Computed values

CdHg2MgTe4 in I-42m, tetragonal (face: (1 0 0)) was studied in a learned potential, on slabs that it relaxed and DFT didn't, where its mean surface energy γ of the equilibrium morphology (slabs relaxed by ML force field, not by DFT) equals 0.32 J m-2, its area fraction of the dominant facet family in the Wulff shape (MLIP-relaxed slabs, no DFT relaxation) equals 37 %, its Wulff shape flatness (MLIP-relaxed slabs, no DFT relaxation) equals 1.44, its elongation of the equilibrium crystal shape from slabs relaxed with a machine-learned potential rather than DFT equals 1, its Wulff particle sphericity Ψ (surface slabs relaxed by a machine-learning force field, not DFT) equals 0.88 and its proportion of the equilibrium habit covered by {100} faces, based on MLP-relaxed slabs without DFT re-relaxation equals 0.00 %.

CaLaPt2 in Amm2 was studied in a learned potential, on slabs that it relaxed and DFT didn't, where its mean surface energy γ of the equilibrium morphology (slabs relaxed by ML force field, not by DFT) equals 1.067 J m-2, its area fraction of the dominant facet family in the Wulff shape (MLIP-relaxed slabs, no DFT relaxation) equals 56 %, its Wulff shape flatness (MLIP-relaxed slabs, no DFT relaxation) equals 1.06, its elongation of the equilibrium crystal shape from slabs relaxed with a machine-learned potential rather than DFT equals 1.06 and its Wulff particle sphericity Ψ (surface slabs relaxed by a machine-learning force field, not DFT) equals 0.90.

Within a learned potential, on slabs that it relaxed and DFT didn't, HfRu2Sc in Fm-3m, cubic is found to have a mean surface energy γ of the equilibrium morphology (slabs relaxed by ML force field, not by DFT) of 2.77 J m-2, an area fraction of the dominant facet family in the Wulff shape (MLIP-relaxed slabs, no DFT relaxation) of 51.7 %, a Wulff shape flatness (MLIP-relaxed slabs, no DFT relaxation) of 1, an elongation of the equilibrium crystal shape from slabs relaxed with a machine-learned potential rather than DFT of 1 and a Wulff particle sphericity Ψ (surface slabs relaxed by a machine-learning force field, not DFT) of 0.97.

Ti3P-type Nb3Si in P4_2/n, tetragonal was studied in a learned potential, on slabs that it relaxed and DFT didn't, where its mean surface energy γ of the equilibrium morphology (slabs relaxed by ML force field, not by DFT) equals 2.764 J m-2, its area fraction of the dominant facet family in the Wulff shape (MLIP-relaxed slabs, no DFT relaxation) equals 23 %, its Wulff shape flatness (MLIP-relaxed slabs, no DFT relaxation) equals 1, its elongation of the equilibrium crystal shape from slabs relaxed with a machine-learned potential rather than DFT equals 1.04 and its Wulff particle sphericity Ψ (surface slabs relaxed by a machine-learning force field, not DFT) equals 0.98.

La4Y11S22 in C2/m was studied in a learned potential, on slabs that it relaxed and DFT didn't, where its mean surface energy γ of the equilibrium morphology (slabs relaxed by ML force field, not by DFT) equals 0.93 J m-2, its area fraction of the dominant facet family in the Wulff shape (MLIP-relaxed slabs, no DFT relaxation) equals 17 %, its Wulff shape flatness (MLIP-relaxed slabs, no DFT relaxation) equals 1, its elongation of the equilibrium crystal shape from slabs relaxed with a machine-learned potential rather than DFT equals 1.03 and its Wulff particle sphericity Ψ (surface slabs relaxed by a machine-learning force field, not DFT) equals 0.93.

layered perovskite Sr2RuO4 in I4/mmm (face: (0 0 1)) was studied in a learned potential, on slabs that it relaxed and DFT didn't, where its mean surface energy γ of the equilibrium morphology (slabs relaxed by ML force field, not by DFT) equals 1.09 J m-2, its area fraction of the dominant facet family in the Wulff shape (MLIP-relaxed slabs, no DFT relaxation) equals 41 %, its Wulff shape flatness (MLIP-relaxed slabs, no DFT relaxation) equals 1.31, its elongation of the equilibrium crystal shape from slabs relaxed with a machine-learned potential rather than DFT equals 1, its Wulff particle sphericity Ψ (surface slabs relaxed by a machine-learning force field, not DFT) equals 0.87 and its proportion of the equilibrium habit covered by {001} faces, based on MLP-relaxed slabs without DFT re-relaxation equals 41.1 %.

PtScSn in P-62c, hexagonal was studied in a learned potential, on slabs that it relaxed and DFT didn't, where its mean surface energy γ of the equilibrium morphology (slabs relaxed by ML force field, not by DFT) equals 1.57 J m-2, its area fraction of the dominant facet family in the Wulff shape (MLIP-relaxed slabs, no DFT relaxation) equals 59 %, its Wulff shape flatness (MLIP-relaxed slabs, no DFT relaxation) equals 1.18, its elongation of the equilibrium crystal shape from slabs relaxed with a machine-learned potential rather than DFT equals 1 and its Wulff particle sphericity Ψ (surface slabs relaxed by a machine-learning force field, not DFT) equals 0.95.

Within a learned potential, on slabs that it relaxed and DFT didn't, Bi2O2Te in I4/mmm, tetragonal is found to have a mean surface energy γ of the equilibrium morphology (slabs relaxed by ML force field, not by DFT) of 0.58 J m-2, an area fraction of the dominant facet family in the Wulff shape (MLIP-relaxed slabs, no DFT relaxation) of 30 %, a Wulff shape flatness (MLIP-relaxed slabs, no DFT relaxation) of 1.103, an elongation of the equilibrium crystal shape from slabs relaxed with a machine-learned potential rather than DFT of 1 and a Wulff particle sphericity Ψ (surface slabs relaxed by a machine-learning force field, not DFT) of 0.97.

ZnAl2O4 spinel in Fd-3m was studied in a learned potential, on slabs that it relaxed and DFT didn't, where its mean surface energy γ of the equilibrium morphology (slabs relaxed by ML force field, not by DFT) equals 2.05 J m-2, its area fraction of the dominant facet family in the Wulff shape (MLIP-relaxed slabs, no DFT relaxation) equals 44 %, its Wulff shape flatness (MLIP-relaxed slabs, no DFT relaxation) equals 1, its elongation of the equilibrium crystal shape from slabs relaxed with a machine-learned potential rather than DFT equals 1 and its Wulff particle sphericity Ψ (surface slabs relaxed by a machine-learning force field, not DFT) equals 0.925.

Within a learned potential, on slabs that it relaxed and DFT didn't, As2Cu4K in R-3m, rhombohedral is found to have a mean surface energy γ of the equilibrium morphology (slabs relaxed by ML force field, not by DFT) of 0.83 J m-2, an area fraction of the dominant facet family in the Wulff shape (MLIP-relaxed slabs, no DFT relaxation) of 26 %, a Wulff shape flatness (MLIP-relaxed slabs, no DFT relaxation) of 1.36, an elongation of the equilibrium crystal shape from slabs relaxed with a machine-learned potential rather than DFT of 1 and a Wulff particle sphericity Ψ (surface slabs relaxed by a machine-learning force field, not DFT) of 0.95.

Within a learned potential, on slabs that it relaxed and DFT didn't, Cr2Te4O11 in P21/c is found to have a mean surface energy γ of the equilibrium morphology (slabs relaxed by ML force field, not by DFT) of 0.92 J m-2, an area fraction of the dominant facet family in the Wulff shape (MLIP-relaxed slabs, no DFT relaxation) of 34 %, a Wulff shape flatness (MLIP-relaxed slabs, no DFT relaxation) of 1.09, an elongation of the equilibrium crystal shape from slabs relaxed with a machine-learned potential rather than DFT of 1.07 and a Wulff particle sphericity Ψ (surface slabs relaxed by a machine-learning force field, not DFT) of 0.94.

Within a learned potential, on slabs that it relaxed and DFT didn't, CNiO3 in R-3c, rhombohedral (face: (1 0 0)) is found to have a mean surface energy γ of the equilibrium morphology (slabs relaxed by ML force field, not by DFT) of 0.79 J m-2, an area fraction of the dominant facet family in the Wulff shape (MLIP-relaxed slabs, no DFT relaxation) of 93 %, a Wulff shape flatness (MLIP-relaxed slabs, no DFT relaxation) of 1.49, an elongation of the equilibrium crystal shape from slabs relaxed with a machine-learned potential rather than DFT of 1, a Wulff particle sphericity Ψ (surface slabs relaxed by a machine-learning force field, not DFT) of 0.81 and a proportion of the equilibrium habit covered by {100} faces, based on MLP-relaxed slabs without DFT re-relaxation of 6 %.